crystal & space group & case & theory & remark & result \\
\hline
chalcopyrite ZnSnP2 & #122 & (100) in-plane biaxial strain of +2.4%, no out-of-plane cell relaxation & DFT (r2SCAN) & - & strain energy per atom 12.86 meV per atom; mean in-plane stress (negative in compression) 3.599 GPa \\
Pb3CdSSe3 & #44 & -0.5% equibiaxial strain in (001) & rVV10 & - & strain energy per atom 0.561 meV per atom; mean in-plane stress (negative in compression) -0.646 GPa \\
2H-SiC & - & under uniaxial strain of +1.6% in the [1-100] direction, other dimensions fixed & DFT (PBEsol) & - & strain energy per atom 3.923 meV per atom; σ (uniaxial, tension positive) 7.820 GPa \\
Sn4Se3Te & R-3m & +1.5% biaxial strain in the (0001) plane & DFT (PBEsol) & - & strain energy per atom 2.861 meV per atom; mean in-plane stress (negative in compression) 1.107 GPa \\
La2Zn2AsSbO2 & #99 & +0.8% equibiaxial strain in (001) & DFT (r2SCAN) & - & strain energy per atom 1.209 meV per atom; mean in-plane stress (negative in compression) 1.189 GPa \\
CdHgSTe & R3m & -3.6% biaxial strain in the (10-10) plane & Stillinger-Weber (force field) & - & strain energy per atom 20.57 meV per atom; mean in-plane stress (negative in compression) -3.241 GPa \\
WO3 & #113 & -2.25% equibiaxial strain in (100) & r²SCAN+rVV10 & doubtful: the cells may differ in a second way, such as a distortion that only some of them made, so their differences needn't come from the stated change & strain energy per atom -2.519 meV per atom \\
SnTe & #62 & -1% equibiaxial strain in (100) & rVV10 & - & strain energy per atom 1.650 meV per atom; mean in-plane stress (negative in compression) -0.776 GPa \\
SrZnO2 & #166 & +1.2% equibiaxial strain in (0001) & DFT (PBEsol) & - & strain energy per atom 1.074 meV per atom; mean in-plane stress (negative in compression) 1.072 GPa \\
NiCu4 & #87 & +1.2% equibiaxial strain in (001) & PET-OMAD-S (machine-learned potential) & - & strain energy per atom 1.289 meV per atom; mean in-plane stress (negative in compression) 1.477 GPa \\
Lu2C3N6 & #167 & under uniaxial strain of +1.6% in the [1-100] direction & DFT (PBEsol) & - & strain energy per atom 0.551 meV per atom; σ (uniaxial, tension positive) 0.743 GPa \\
Sr2RuAlO6 & #225 & +1.5% equibiaxial strain in (001) & MACE-MPA-0 (machine-learned potential) & not the ground state & strain energy per atom 4.107 meV per atom; mean in-plane stress (negative in compression) 3.617 GPa \\
InGaSSe & Cm & -2.25% biaxial strain in the (001) plane & rev-vdW-DF2 & - & strain energy per atom 5.013 meV per atom; mean in-plane stress (negative in compression) -1.532 GPa \\
NbFeSb & #216 & (001) in-plane biaxial strain of -3%, no out-of-plane cell relaxation & DFT (r2SCAN) & - & strain energy per atom 47.89 meV per atom; mean in-plane stress (negative in compression) -15.55 GPa \\
wurtzite ZnTe & P63mc & +5.4% shear strain between [1-100] and [11-20] & CHGNet 0.3.0 (machine-learned potential) & - & strain energy per atom 1.926 meV per atom; shear stress τ 0.379 GPa \\
cubic AlP & - & under uniaxial strain of +2% in the [110] direction & PET-OMAD-S (machine-learned potential) & - & strain energy per atom 2.739 meV per atom; σ (uniaxial, tension positive) 2.177 GPa \\